{"compound": "CaV5O7", "space_group": "P21", "method": "r2SCAN+U", "bulk modulus K [GPa]": 181}